DFT results

Calculations on a Zn atom (with a share of the trapped electrons; neighbours O at 1.95 and 2.18 Å; H at 1.97 Å; nearest metal In at 2.61 Å; 1.47 Å from the defect) at an O vacancy holding one H (charge -1; as H on metal; the missing O was bonded to 1 In, 1 Ga and 1 Zn; nearest metals Zn at 1.5 Å, Ga at 1.9 Å, In at 2.2 Å, Zn at 2.7 Å and In at 3.1 Å) in InGaZnO<sub>4</sub> in a low-density amorphous state at 5.24 g/cm³ with r2SCAN (remark: such values missed their lab check; a learned potential made the glass; metals trap two of the electrons, and in HSE06 such forms are almost never as stable as charge +1) yield a ⁶⁷Zn quadrupole coupling constant (C_Q) of -28.5 MHz and an asymmetry parameter η of the electric field gradient tensor of 0.62.

Calculations on a Zn atom (bonded to 4 O; 3.36 Å from the defect) at an O vacancy (charge +2; the missing O was bonded to 4 Zn; nearest metals Zn at 2.0 Å, Zn at 2.1 Å, Zn at 2.2 Å, Zn at 2.8 Å and Zn at 3.3 Å) in amorphous In-Ga-Zn-O (In:Ga:Zn = 1:1:4) with HSE06 on r2SCAN geometries (remark: such values missed their lab check; a learned potential made the glass) yield a ⁶⁷Zn quadrupole coupling constant (C_Q) of 16.5 MHz.

With r2SCAN with semicore states, we obtain for a Zn atom (bonded to 5 O at 1.94 to 2.25 Å) in amorphous In-Ga-Zn-O (In:Ga:Zn = 1:3:6) (pristine structure from quench run 1) (remark: such values missed their lab check; a learned potential made the glass) a ⁶⁷Zn quadrupole coupling constant (C_Q) of -20.7 MHz.

With HSE06 on r2SCAN geometries, we obtain for a Zn atom (bonded to 5 O; to 4 O without the defect; 3.11 Å from the defect) at an O vacancy (charge +2; the missing O was bonded to 1 In, 2 Ga and 1 Zn; nearest metals Ga at 2.1 Å, Ga at 2.2 Å, In at 2.7 Å, Ga at 3.0 Å and Zn at 3.1 Å) in amorphous In-Ga-Zn oxide (In:Ga:Zn = 2:1:1) (remark: such values missed their lab check; a learned potential made the glass; includes a lasting rearrangement of the glass) a ⁶⁷Zn quadrupole coupling constant (C_Q) of -38.6 MHz.

With HSE06 on r2SCAN geometries, we obtain for a Zn atom (bonded to 4 O; 3.92 Å from the defect) at interstitial H (charge +1; as a hydroxyl; nearest metals Zn at 2.3 Å, Zn at 2.5 Å, In at 2.6 Å, Zn at 2.9 Å and In at 2.9 Å) in amorphous indium zinc oxide with an atomic In:Zn ratio of 1:1 (remark: such values missed their lab check; a learned potential made the glass) a ⁶⁷Zn quadrupole coupling constant (C_Q) of 34.8 MHz.

Calculations on a Zn atom (bonded to 4 O; 3.97 Å from the defect) at interstitial H (charge -1; as H on metal; nearest metals Zn at 1.6 Å, Zn at 1.7 Å, Ga at 2.8 Å, Zn at 3.3 Å and Ga at 3.3 Å) in amorphous In-Ga-Zn oxide (In:Ga:Zn = 2:1:2) with r2SCAN (remark: such values missed their lab check; a learned potential made the glass; usually not the lowest form at this charge) yield a ⁶⁷Zn quadrupole coupling constant (C_Q) of -19.5 MHz and an asymmetry parameter η of the electric field gradient tensor of 0.60.

With r2SCAN, we obtain for a Zn atom (bonded to 3 O at 1.85 to 1.99 Å) in amorphous In-Ga-Zn oxide (In:Ga:Zn = 1:1:2) (defect-free, quenched sample 2) (remark: such values missed their lab check; a learned potential made the glass) a ⁶⁷Zn quadrupole coupling constant (C_Q) of 52.9 MHz and an asymmetry parameter η of the electric field gradient tensor of 0.48.

Calculations on a Zn atom (neighbours O at 1.82, 1.84 and 1.96 Å; nearest metal Zn at 2.68 Å; 2.73 Å from the defect) at an O vacancy (charge +2; the missing O was bonded to 1 In and 3 Zn; nearest metals In at 2.1 Å, Zn at 2.3 Å, Zn at 2.7 Å, Zn at 3.1 Å and Zn at 3.2 Å) in amorphous indium zinc oxide with an atomic In:Zn ratio of 1:3 with HSE06 on r2SCAN geometries (remark: such values missed their lab check; a learned potential made the glass) yield a ⁶⁷Zn quadrupole coupling constant (C_Q) of 57.1 MHz and an asymmetry parameter η of the electric field gradient tensor of 0.65.